Calculated properties

## monoclinic Ga3NiHf2 (Cm, No. 8), (31-1)-oriented surface, slab: large
r2SCAN results
r2SCAN-calculated nitrogen adsorption energy ΔE_N: -1.90 eV

## tetragonal LuSi2 (I4/mmm, No. 139)
r2SCAN results
remark: the magnetic order is undecided
net magnetic moment μ: 0.08 μB/atom

## monoclinic AuNaO2 (P21/c, No. 14)
r2SCAN results
volume per atom: 13.8 A^3/atom

## monoclinic AlCdCuTe3 (Cm, No. 8)
r²SCAN+rVV10 results
formation enthalpy: -0.42 eV per atom

## orthorhombic ZnNiSr (Pnma, No. 62)
r2SCAN results
density: 5.71 g cm⁻³
energy relative to the most stable decomposition products: 105 meV per atom
cohesive energy: 2.73 eV per atom
DOS at EF: 0.45 per eV per atom

## hexagonal Rh3Ni3MgP4 (P-6m2, No. 187), (0001)-oriented surface
r2SCAN results
remark: on the MgRh3P side of (0001), next to Rh
r2SCAN E_act for surface dissociation of CH4 (gas-phase initial state): 0.848 eV
dissociation barrier of adsorbed CH4 (r2SCAN): 1.03 eV
DFT-r2SCAN transition-state energy for bond cleavage in CH4: 0.85 eV

## Fe5Co6Al (Immm), (100) surface
r2SCAN results
surface formation energy: 2.66 J m-2

## Ca2OsAl3 (P63/mmc)
r2SCAN results
formation enthalpy: -0.41 eV per atom

## TiSi2O6 (C2/c)
the study of doping limits (r²SCAN, against HSE06's band edges) results
p-type Fermi-level pinning energy above the valence-band maximum: 1.35 eV
n-type pinning energy below the CBM: -1.03 eV

## cubic GaHfNi2 (Fm-3m, No. 225), (110)-oriented surface
RPBE results
RPBE molecular adsorption energy of NH3: -0.98 eV

## rhombohedral Ge4Te3Se (R3m, No. 160)
HSE06 results
theoretical minimum direct band gap: 0.48 eV
theoretical band-gap energy (incl. SOC): 0.42 eV

## cubic N2H8NaInF6 (Fm-3m, No. 225), (210)-oriented surface
r2SCAN results
valence band maximum below the vacuum level: 8.28 eV

## tetragonal MnMgTe2 (P-4m2, No. 115), gap: HSE06, wavelength: 589, thickness: 500
r²SCAN+rVV10 with independent particles and HSE06's gap results
spread in the absorption edge across light polarizations: 0.12 eV
optical absorption coefficient α at 589 nm: 0.00 per μm
theoretical maximum solar cell efficiency for a film 500 nm thick: 2.4 %
electronic contribution to the relative permittivity at the independent-particle level: 5.63
Abbe no.: 10.2

## tetragonal GaWTi2 (P4/mmm, No. 123), (110)-oriented surface
r2SCAN results
surface formation energy: 2.35 J m-2

## Sc3AuN (Imma)
r2SCAN results
formation energy E_f of the most favorable swap defect between two different elements: 5.33 eV

## monoclinic Al2GaAu3 (P21/m, No. 11), (11-1)-oriented surface
RPBE results
DFT-RPBE adsorption energy E_ads of H: 0.03 eV
energy of adsorption of OH (GGA-RPBE): -0.95 eV
RPBE adsorption energy difference ΔE_H − ΔE_OH: 0.98 eV

## tetragonal V5GeSi2 (I4/mcm, No. 140), (112)-oriented surface
PBEsol results
surface formation energy: 2.49 J m-2

## triclinic (NH3OH)2C4O4N10·H2O (P-1, No. 2)
r²SCAN+rVV10 results
stabilisation energy of the self-trapped hole relative to the delocalised hole: 0.59 eV
STH level depth: 1.59 eV

## Pb2CdTeO6 (C2/c)
r2SCAN results
density: 8.83 g cm⁻³
energy relative to the most stable decomposition products: 5 meV per atom
cohesive energy: 3.88 eV per atom
experiment: Pb2CdTeO6 (monoclinic): density 8.932 g/cm³ (calculated from X-ray cell)

## monoclinic Y2Ba2O5 (C2/m, No. 12)
an optimally tuned hybrid with spin-orbit coupling results
theoretical band-gap energy: 5.05 eV

## triclinic InBi15O24 (P1, No. 1), (11-1)-oriented surface
r2SCAN results
remark: perhaps lowered by a distortion
surface formation energy: 0.23 J m-2

## monoclinic MgBi2O4 (C2/m, No. 12), Ta incorporated on the Bi sublattice
the study of a defect in HSE06 (with r²SCAN's lattice and size correction) results
HSE06 donor ionization energy: 0.25 eV
deepest defect level from the nearest band edge (HSE06): 0.31 eV

## cubic Al8SbAs7 (F-43m, No. 216)
r2SCAN results
density: 3.78 g cm⁻³
energy relative to the most stable decomposition products: 20 meV per atom
cohesive energy: 3.77 eV per atom

## monoclinic Ni9Zn2O13 (C2/m, No. 12)
r2SCAN results
theoretical band-gap energy: 0.00 eV